Simulation summary

formula & system & method & remark & result \\
\hline
Na + Sr system (two neutral atoms in free space) & lowest-energy electronic solution found, vs. two non-interacting atoms & scalar-relativistic ωB97M-V & not checked against measurements & interaction energy at a separation of 1.8 Å 6.662 eV; interaction energy at a separation of 2 Å 4.200 eV; interaction energy at a separation of 2.2 Å 2.750 eV; interaction energy at a separation of 2.4 Å 1.762 eV; interaction energy at a separation of 2.6 Å 1.056 eV; interaction energy at a separation of 2.8 Å 0.562 eV \\
an isolated pair of neutral N and Sn atoms & lowest electronic state found, relative to the separate atoms & scalar-relativistic ωB97M-V & not checked against measurements & interaction energy at a separation of 0.45 Å 991.7 eV; interaction energy at a separation of 0.5 Å 734.8 eV; interaction energy at a separation of 0.6 Å 411.1 eV; interaction energy at a separation of 0.7 Å 240.3 eV; interaction energy at a separation of 0.8 Å 146.2 eV; interaction energy at a separation of 0.9 Å 91.60 eV \\
K + Kr system (two neutral atoms in free space) & lowest-energy electronic solution found, vs. two non-interacting atoms & scalar-relativistic CCSD(T) & not checked against measurements & interaction energy at a separation of 2.6 Å 0.774 eV; interaction energy at a separation of 2.8 Å 0.403 eV; interaction energy at a separation of 3 Å 0.219 eV; interaction energy at a separation of 3.25 Å 0.113 eV; interaction energy at a separation of 3.5 Å 0.064 eV \\
Be + K system (two neutral atoms in free space) & lowest-energy electronic solution found, vs. two non-interacting atoms & scalar-relativistic LDA & not checked against measurements & interaction energy at a separation of 0.07 Å 9805.6 eV; interaction energy at a separation of 0.1 Å 5823.1 eV; interaction energy at a separation of 0.125 Å 4108.4 eV; interaction energy at a separation of 0.15 Å 3054.3 eV; interaction energy at a separation of 0.2 Å 1866.1 eV; interaction energy at a separation of 0.25 Å 1223.3 eV \\
Te + Lu system (two neutral atoms in free space) & lowest-energy electronic solution found, vs. two non-interacting atoms & scalar-relativistic MP2 & not checked against measurements & interaction energy at a separation of 2 Å 1.040 eV; interaction energy at a separation of 2.2 Å -2.384 eV; interaction energy at a separation of 2.4 Å -3.731 eV \\
H + Te system (two neutral atoms in free space) & lowest-energy electronic solution found, vs. two non-interacting atoms & scalar-relativistic CCSD(T) & not checked against measurements & interaction energy at a separation of 0.6 Å 73.04 eV; interaction energy at a separation of 0.7 Å 44.68 eV; interaction energy at a separation of 0.8 Å 27.13 eV; interaction energy at a separation of 0.9 Å 15.81 eV; interaction energy at a separation of 1 Å 8.457 eV; interaction energy at a separation of 1.1 Å 3.727 eV \\
an isolated pair of neutral Cd and Sb atoms & lowest electronic state found, relative to the separate atoms & scalar-relativistic LDA & not checked against measurements & interaction energy at a separation of 0.8 Å 681.9 eV; interaction energy at a separation of 0.9 Å 433.2 eV; interaction energy at a separation of 1 Å 278.4 eV; interaction energy at a separation of 1.1 Å 178.3 eV; interaction energy at a separation of 1.2 Å 114.2 eV; interaction energy at a separation of 1.3 Å 73.33 eV \\
Cd + Pt system (two neutral atoms in free space) & lowest-energy electronic solution found, vs. two non-interacting atoms & scalar-relativistic r²SCAN & not checked against measurements; lacks spin-orbit coupling, which matters here & interaction energy at a separation of 1.8 Å 6.889 eV; interaction energy at a separation of 2 Å 1.337 eV; interaction energy at a separation of 2.2 Å -0.715 eV; interaction energy at a separation of 2.4 Å -1.286 eV \\
Cl + Re system (two neutral atoms in free space) & lowest-energy electronic solution found, vs. two non-interacting atoms & scalar-relativistic CCSD(T) & not checked against measurements; lacks spin-orbit coupling, which matters here & interaction energy at a separation of 1 Å 132.6 eV; interaction energy at a separation of 1.1 Å 83.57 eV; interaction energy at a separation of 1.2 Å 52.56 eV; interaction energy at a separation of 1.3 Å 32.96 eV; interaction energy at a separation of 1.4 Å 20.37 eV; interaction energy at a separation of 1.5 Å 11.99 eV \\
Sc + Ta system (two neutral atoms in free space) & lowest-energy electronic solution found, vs. two non-interacting atoms & scalar-relativistic MP2 & not checked against measurements; lacks spin-orbit coupling, which matters here; less sure, as one determinant describes the pair poorly; far from CCSD(T), as second order isn't enough & interaction energy at a separation of 2 Å -2.357 eV \\
an isolated pair of neutral He and Te atoms & lowest electronic state found, relative to the separate atoms & scalar-relativistic r²SCAN & not checked against measurements & interaction energy at a separation of 1.4 Å 4.274 eV; interaction energy at a separation of 1.5 Å 3.132 eV; interaction energy at a separation of 1.6 Å 2.443 eV; interaction energy at a separation of 1.8 Å 1.787 eV; interaction energy at a separation of 2 Å 1.172 eV; interaction energy at a separation of 2.2 Å 0.642 eV \\
Sc + Se system (two neutral atoms in free space) & lowest-energy electronic solution found, vs. two non-interacting atoms & scalar-relativistic r²SCAN & not checked against measurements & interaction energy at a separation of 0.25 Å 7778.7 eV; interaction energy at a separation of 0.3 Å 5062.5 eV; interaction energy at a separation of 0.35 Å 3491.2 eV; interaction energy at a separation of 0.4 Å 2498.3 eV; interaction energy at a separation of 0.45 Å 1758.7 eV; interaction energy at a separation of 0.5 Å 1260.2 eV \\
Mg + Sr system (two neutral atoms in free space) & lowest-energy electronic solution found, vs. two non-interacting atoms & scalar-relativistic r²SCAN & not checked against measurements & interaction energy at a separation of 3 Å 0.484 eV; interaction energy at a separation of 3.25 Å 0.118 eV; interaction energy at a separation of 3.5 Å -0.067 eV; interaction energy at a separation of 3.75 Å -0.147 eV \\
an isolated pair of neutral B and Al atoms & lowest electronic state found, relative to the separate atoms & scalar-relativistic LDA & not checked against measurements & interaction energy at a separation of 0.07 Å 8514.2 eV; interaction energy at a separation of 0.1 Å 5073.2 eV; interaction energy at a separation of 0.125 Å 3563.7 eV; interaction energy at a separation of 0.15 Å 2625.6 eV; interaction energy at a separation of 0.2 Å 1586.8 eV; interaction energy at a separation of 0.25 Å 1062.5 eV \\
an isolated pair of neutral Cl and Ni atoms & lowest electronic state found, relative to the separate atoms & scalar-relativistic CCSD(T) & not checked against measurements & interaction energy at a separation of 1.8 Å -3.002 eV \\
an isolated pair of neutral Mo and Rh atoms & lowest electronic state found, relative to the separate atoms & scalar-relativistic ωB97M-V & not checked against measurements & interaction energy at a separation of 0.3 Å 11117.6 eV; interaction energy at a separation of 0.35 Å 7624.3 eV; interaction energy at a separation of 0.4 Å 5310.8 eV; interaction energy at a separation of 0.45 Å 3740.8 eV; interaction energy at a separation of 0.5 Å 2723.3 eV; interaction energy at a separation of 0.6 Å 1550.0 eV \\
F + Bi system (two neutral atoms in free space) & lowest-energy electronic solution found, vs. two non-interacting atoms & scalar-relativistic CCSD(T) & not checked against measurements; lacks spin-orbit coupling, which matters here & interaction energy at a separation of 1.5 Å 3.481 eV; interaction energy at a separation of 1.6 Å 0.014 eV; interaction energy at a separation of 1.8 Å -3.124 eV \\
O + F system (two neutral atoms in free space) & lowest-energy electronic solution found, vs. two non-interacting atoms & scalar-relativistic PBE0 & not checked against measurements; the basis may hold a barely bound electron too tightly & interaction energy at a separation of 0.7 Å 47.63 eV \\
Ga + Cs system (two neutral atoms in free space) & lowest-energy electronic solution found, vs. two non-interacting atoms & scalar-relativistic r²SCAN & not checked against measurements & interaction energy at a separation of 1.3 Å 58.36 eV; interaction energy at a separation of 1.4 Å 40.55 eV; interaction energy at a separation of 1.5 Å 28.29 eV; interaction energy at a separation of 1.6 Å 19.78 eV; interaction energy at a separation of 1.8 Å 9.671 eV; interaction energy at a separation of 2 Å 4.599 eV \\
I + Xe system (two neutral atoms in free space) & lowest-energy electronic solution found, vs. two non-interacting atoms & scalar-relativistic PBE0 & not checked against measurements & interaction energy at a separation of 0.35 Å 10199.7 eV; interaction energy at a separation of 0.4 Å 7142.7 eV; interaction energy at a separation of 0.45 Å 5127.6 eV; interaction energy at a separation of 0.5 Å 3781.2 eV; interaction energy at a separation of 0.6 Å 2104.4 eV; interaction energy at a separation of 0.7 Å 1268.6 eV \\
Li + Al system (two neutral atoms in free space) & lowest-energy electronic solution found, vs. two non-interacting atoms & scalar-relativistic ωB97M-V & not checked against measurements & interaction energy at a separation of 2 Å 0.243 eV; interaction energy at a separation of 2.2 Å -0.337 eV \\
Nb + Bi system (two neutral atoms in free space) & lowest-energy electronic solution found, vs. two non-interacting atoms & scalar-relativistic Hartree-Fock & not checked against measurements; lacks spin-orbit coupling, which matters here & interaction energy at a separation of 1.8 Å 14.73 eV; interaction energy at a separation of 2 Å 6.766 eV; interaction energy at a separation of 2.2 Å 2.848 eV; interaction energy at a separation of 2.4 Å 0.861 eV \\
H + Au system (two neutral atoms in free space) & lowest-energy electronic solution found, vs. two non-interacting atoms & scalar-relativistic PBE0 & not checked against measurements & interaction energy at a separation of 0.07 Å 8519.5 eV; interaction energy at a separation of 0.1 Å 4844.8 eV; interaction energy at a separation of 0.125 Å 3307.0 eV; interaction energy at a separation of 0.15 Å 2357.8 eV; interaction energy at a separation of 0.2 Å 1306.7 eV; interaction energy at a separation of 0.25 Å 798.2 eV \\
Na + S system (two neutral atoms in free space) & lowest-energy electronic solution found, vs. two non-interacting atoms & scalar-relativistic ωB97M-V & not checked against measurements & interaction energy at a separation of 0.125 Å 9076.4 eV; interaction energy at a separation of 0.15 Å 6691.4 eV; interaction energy at a separation of 0.2 Å 3940.7 eV; interaction energy at a separation of 0.25 Å 2478.8 eV; interaction energy at a separation of 0.3 Å 1648.9 eV; interaction energy at a separation of 0.35 Å 1156.4 eV \\
H + Se system (two neutral atoms in free space) & lowest-energy electronic solution found, vs. two non-interacting atoms & scalar-relativistic CCSD(T) & not checked against measurements & interaction energy at a separation of 0.05 Å 6614.7 eV; interaction energy at a separation of 0.07 Å 4147.6 eV; interaction energy at a separation of 0.1 Å 2435.7 eV; interaction energy at a separation of 0.125 Å 1701.8 eV; interaction energy at a separation of 0.15 Å 1241.3 eV; interaction energy at a separation of 0.2 Å 712.0 eV \\
Ni + Bi system (two neutral atoms in free space) & lowest-energy electronic solution found, vs. two non-interacting atoms & scalar-relativistic Hartree-Fock & not checked against measurements & interaction energy at a separation of 0.35 Å 8191.2 eV; interaction energy at a separation of 0.4 Å 5623.6 eV; interaction energy at a separation of 0.45 Å 3987.3 eV; interaction energy at a separation of 0.5 Å 2873.4 eV; interaction energy at a separation of 0.6 Å 1522.5 eV; interaction energy at a separation of 0.7 Å 853.9 eV \\
B + Re system (two neutral atoms in free space) & lowest-energy electronic solution found, vs. two non-interacting atoms & scalar-relativistic PBE0 & not checked against measurements & interaction energy at a separation of 0.5 Å 582.7 eV; interaction energy at a separation of 0.6 Å 326.0 eV \\
Be + Ir system (two neutral atoms in free space) & lowest-energy electronic solution found, vs. two non-interacting atoms & scalar-relativistic Hartree-Fock & not checked against measurements & interaction energy at a separation of 0.15 Å 8965.2 eV; interaction energy at a separation of 0.2 Å 4940.3 eV; interaction energy at a separation of 0.25 Å 3016.6 eV; interaction energy at a separation of 0.3 Å 1978.7 eV; interaction energy at a separation of 0.35 Å 1350.2 eV; interaction energy at a separation of 0.4 Å 943.2 eV \\
an isolated pair of neutral Y and Sn atoms & lowest electronic state found, relative to the separate atoms & scalar-relativistic CCSD(T) & not checked against measurements & interaction energy at a separation of 1.5 Å 34.10 eV; interaction energy at a separation of 1.6 Å 23.04 eV; interaction energy at a separation of 1.8 Å 10.08 eV; interaction energy at a separation of 2 Å 3.791 eV; interaction energy at a separation of 2.2 Å 0.758 eV; interaction energy at a separation of 2.4 Å -0.698 eV \\
an isolated pair of neutral Ar and Co atoms & lowest electronic state found, relative to the separate atoms & scalar-relativistic ωB97M-V & not checked against measurements & interaction energy at a separation of 0.2 Å 9217.2 eV; interaction energy at a separation of 0.25 Å 5756.8 eV; interaction energy at a separation of 0.3 Å 3742.2 eV; interaction energy at a separation of 0.35 Å 2506.1 eV; interaction energy at a separation of 0.4 Å 1741.5 eV; interaction energy at a separation of 0.45 Å 1256.5 eV \\
an isolated pair of neutral Nb and Ag atoms & lowest electronic state found, relative to the separate atoms & scalar-relativistic LDA & not checked against measurements & interaction energy at a separation of 1.3 Å 50.55 eV; interaction energy at a separation of 1.4 Å 32.08 eV; interaction energy at a separation of 1.5 Å 20.09 eV; interaction energy at a separation of 1.6 Å 12.29 eV; interaction energy at a separation of 1.8 Å 3.807 eV; interaction energy at a separation of 2 Å 0.090 eV \\
V + La system (two neutral atoms in free space) & lowest-energy electronic solution found, vs. two non-interacting atoms & scalar-relativistic LDA & not checked against measurements & interaction energy at a separation of 0.3 Å 8082.3 eV; interaction energy at a separation of 0.35 Å 5452.2 eV; interaction energy at a separation of 0.4 Å 3839.0 eV; interaction energy at a separation of 0.45 Å 2760.2 eV; interaction energy at a separation of 0.5 Å 1981.3 eV; interaction energy at a separation of 0.6 Å 1061.6 eV \\